1. a-Si$_{3}$N$_{4}$ with an areal density of 4.3 per nm² for NH$_{2}$ and 4.3 per nm² for NH, reaction Mo(CO)6 → Mo(CO)5* + CO at a full inhibitor layer of 1,2,4-triazole (bound by triazole + NH2* → C2H2N3* + NH3; 3.4 per nm²), less one molecule per cell,, surface cell area 1.16 nm², p = 10 Pa: transition-state theory on ωB97M-V//r2SCAN+rVV10 (remark: not checked against measurements; its edge-sharing tetrahedra may be unusually reactive; one patch of a glass that a learned potential made; the slab has a lower form; with estimated vibrations) log10 of the net rate per site in s⁻¹, ignoring competing reactions (150 °C) -10.5, log10 of the net rate per site in s⁻¹, ignoring competing reactions (250 °C) -8.5, log10 of the net rate per site in s⁻¹, ignoring competing reactions (350 °C) -7.2
2. zinc telluride, Y$_{\mathrm{Zn}}$ defect: r2SCAN+rVV10 Bader charge of the Y atom (defect charge +1) 1.82 e, Bader charge of the Y atom (defect charge -1) 1.72 e
3. Ti2AlC [P63/mmc], Ag migration by the vacancy mechanism, on Al's site, paired with a vacancy of Al: RPBE on r2SCAN geometries (remark: not checked against measurements; activation energies built on it missed their lab check) migration barrier (within the (001) plane) 0.83 eV, top of the highest hop in which the guest moves (above the lowest guest-vacancy pair) 0.33 eV
4. diamond (carbon), F$_{\mathrm{C}}$ defect, total spin moment of 1 μB in the 0 charge state and 2 μB in the -1 charge state: HSE06 (remark: may be a broken-symmetry spin state) mass-weighted displacement ΔQ between the charge states (0/-1) 0.41 amu^½ Å, largest displacement of an atom between the charge states (0/-1) 0.06 Å
5. otherwise H-covered Si(001)-2×1, with its top three layers of Ge, reaction Cl* + H* → HCl(g) (recombinative desorption) with one atom from each of two neighbouring top atoms that aren't dimerised (GeH-Cl and GeH-H), 2.36 nm² surface cell: HSE06-D3(BJ)//r2SCAN+rVV10 with a ωB97M-V cluster correction (remark: r2SCAN+rVV10 missed its lab check on barriers; a lower path may exist) activation barrier 2.25 eV, reverse barrier (from the adsorbed products) 1.87 eV
6. gas-phase reaction ReF5 → ReF4 + F: a collision-limit estimate on PBE0-D3(BJ) (remark: not checked against measurements) log10 of an upper bound on the high-pressure rate constant in s⁻¹ (200 °C) -24.5, log10 of an upper bound on the high-pressure rate constant in s⁻¹ (300 °C) -17.3, log10 of an upper bound on the high-pressure rate constant in s⁻¹ (400 °C) -12.3
7. non-crystalline In–Ga–Zn oxide with [In]:[Ga]:[Zn] = 4:2:3, O atom (bonded to 3 In and 1 Zn at 2.11 to 2.21 Å), non-defective cell, melt-quench realization 2: HSE06 on r2SCAN geometries (remark: such values missed their lab check; a learned potential made the glass) quadrupole coupling C_Q of ¹⁷O -3.42 MHz
8. one Ir atom filling a single Co vacancy 0.7 Å beneath the Si-terminated (111) facet of CoSi$_{2}$: r2SCAN+rVV10 on rescaled rev-vdW-DF2 geometries (remark: the same calculation in rev-vdW-DF2 missed its lab check on pure metals; the thin clean slab is slightly more stable with its upper planes slid) substitution energy (Ir taken from solid Ir, Co returned to ferromagnetic solid Co) -0.54 eV, segregation energy (from the like site 3.8 Å deep, negative if this site is favored) -0.43 eV
9. complex between the products WF$_{5}$ and HF of the gas-phase WF$_{6}$ + H abstraction reaction, calculated as a doublet: r2SCAN-D4//ωB97X-D3(BJ) (remark: not checked against measurements; strong spin-orbit coupling is left out) enthalpy at 298 K relative to the separated reactants -71.5 kJ/mol
10. gas-phase dissociative ionization e⁻ + Ta(NtBu)H2 → TaH2⁺ + NtBu + 2 e⁻: r2SCAN-D4//ωB97X-D3(BJ) (remark: not checked against measurements) thermochemical threshold energy at 0 K 13.76 eV
11. a free-standing (011) film of 8 cation layers cut from polar orthorhombic (Pca21) Hf0.5Zr0.5O2, polar axis c, Hf and Zr in alternate planes, at +1.5% biaxial strain, with 1 × (OH⁻ added on the positive face and H⁺ added on the negative face) per 39 Å² cell: HSE06 on r2SCAN+rVV10 geometries (remark: not checked against measurements) surface energy (mean of both faces, relative to the equally strained crystal and free H2O at 0 K) 1.11 J/m², energy relative to the bulk monoclinic (P21/c) phase without strain and free H2O at 0 K 418.3 meV per cation, energy of the equally strained crystal that it was cut from relative to the bulk monoclinic (P21/c) phase without strain 83.2 meV per cation
12. (110) face of bare molybdenum, ordered monolayer of the alcohol C18H38O (R-OH → RO* + ½ H2, R = octadecyl), packing density 4.09 molecules/nm², 2 per supercell: rev-vdW-DF2 number of gauche bonds in the tails 0 per cell, mean number of bonds to the surface 3 per molecule, mean bond length from the molecule's O to the surface's Mo 2.21 Å
13. bare Cu(111), HfCl4 adsorbed on a full inhibitor layer of HCOOH (bound by HCOOH → CHO2* + ½ H2; 6.7 per nm²), less one molecule per cell,, 1.48 nm² cell: transition-state theory on r2SCAN+rVV10 (remark: not checked against measurements; with estimated vibrations) Arrhenius activation energy of molecular desorption (250 °C) 2.15 eV, log10 of the prefactor of molecular desorption in s⁻¹ (250 °C) 16.8, log10 of the rate constant of molecular desorption in s⁻¹ (150 °C) -8.7, log10 of the rate constant of molecular desorption in s⁻¹ (250 °C) -3.8, log10 of the rate constant of molecular desorption in s⁻¹ (350 °C) -0.5
14. wurtzite CdSe [P63mc], N on Se's site: r2SCAN+rVV10 Bader charge of the N atom (defect charge -1) -1.35 e
15. fluorinated alpha-Al$_{2}$O$_{3}$(0001), 15.3 F/nm², ligand transfer F* + AlCl(CH3)2 → CH3* + AlFCl(CH3), which hands CH3 to a top Al atom (originally bonded to 3 O and 3 F), 1.37 nm² surface cell: rev-vdW-DF2//r2SCAN+rVV10 (remark: not checked against measurements; a surface atom is also pulled from its site; the product has a lower form) reaction energy (from the separated reactants to the separated products) 1.93 eV, desorption energy of the gaseous product 1.50 eV
16. zirconium monosilicide [Cmcm], 0.2 at.% Zr-rich: r2SCAN + transition-state theory with r2SCAN vibrations (remark: this method missed its lab check on diffusion in compounds; a lower path may exist) Arrhenius activation energy at 300 °C of the net-transport (not tracer) diffusivity of whole formula units (along a) 4.24 eV, log10 of the net-transport (not tracer) diffusivity of whole formula units in cm²/s at 100 °C (along a) -59.2, log10 of the net-transport (not tracer) diffusivity of whole formula units in cm²/s at 300 °C (along a) -39.2, log10 of the net-transport (not tracer) diffusivity of whole formula units in cm²/s at 400 °C (along a) -33.6, prefactor of the net-transport (not tracer) diffusivity of whole formula units (along a) 0.01 cm²/s, activation volume of the net-transport (not tracer) diffusivity of whole formula units (along a) 1.10 atomic volumes